DFT results

Fm-3m Rh(100) on I41/a SrWO4(001) / r2SCAN+rVV10 (remark: this method failed a lab check: work of separation) / work of separation: 1.05 J/m²
cubic yttrium phosphide (100) on a hexagonal magnesium(0001) substrate / r2SCAN+rVV10 / work of separation: 0.959 J/m² / shortest distance across: 2.59 Å / contact potential: 0.142 eV
F-43m NdPdBi(110) on F-43m ZnS(110) / r2SCAN+rVV10 / work of separation: 0.788 J/m² / shortest distance across: 2.58 Å / interface dipole: -1.01 eV
tetragonal La2BiO2(101) on a rhombohedral RbLaO2(10-14) substrate, lattice match 2 / r2SCAN+rVV10 (remark: this method failed a lab check: work of separation) / work of separation: 0.782 J/m²
orthorhombic silver metagermanate (001) on a cubic silicon(110) substrate / r2SCAN+rVV10 / work of separation: 2.69 J/m² / shortest distance across: 1.66 Å / interface dipole: 0.422 eV
hexagonal molybdenum ditelluride (0001) on a cubic K2Pt(111) substrate / r2SCAN+rVV10 / work of separation: 0.293 J/m² / shortest distance across: 3.42 Å / interface dipole: 1.43 eV
Pm-3m K3OI(100) on Fd-3m Si(110), fit 2 / r2SCAN+rVV10 / work of separation: 1.73 J/m² / shortest distance across: 1.60 Å / interface dipole: -3.06 eV
Fm-3m Al(111) on R-3m Bi2GeTe4(0001) / r2SCAN+rVV10 (remark: this method failed a lab check: work of separation) / work of separation: 0.484 J/m²
orthorhombic SrSn(010) on a cubic magnesium oxide (100) substrate / r2SCAN+rVV10 (remark: this method failed a lab check: work of separation) / work of separation: 0.465 J/m²
orthorhombic bismuth vanadate (010) on an orthorhombic germanium monosulfide (001) substrate / r2SCAN+rVV10 / work of separation: 0.309 J/m² / shortest distance across: 2.76 Å / interface dipole: 0.453 eV
trigonal Ni2In3(0001) on a cubic LaZn(110) substrate, lattice match 2 / r2SCAN+rVV10 / work of separation: 2.09 J/m² / shortest distance across: 2.67 Å / contact potential: 1.11 eV
cubic zirconia(110) on a cubic strontium oxide (100) substrate, lattice match 2 / r2SCAN+rVV10 / work of separation: 0.931 J/m² / shortest distance across: 2.15 Å / interface dipole: 1.77 eV
Pm-3m SrTl(100) on Fm-3m Cu(100), fit 4 / r2SCAN+rVV10 / work of separation: 2.11 J/m² / shortest distance across: 2.54 Å / contact potential: -0.656 eV
interface between strontium(111) and Ta-terminated ε-Fe2N-structured ditantalum nitride (10−11) / r2SCAN+rVV10 / work of separation: 2.34 J/m² / work of adhesion (at most twice the metal's surface energy): 0.859 J/m² / contact angle: 0 degrees / spacing: 2.00 Å
tetragonal tungsten disilicide (001) on a hexagonal magnesium(0001) substrate / r2SCAN+rVV10 / work of separation: 2.22 J/m² / shortest distance across: 2.58 Å / contact potential: 0.797 eV
monoclinic alumina(100) on an orthorhombic iron diselenide (101) substrate / r2SCAN+rVV10 / work of separation: 0.419 J/m² / shortest distance across: 2.91 Å / interface dipole: 0.307 eV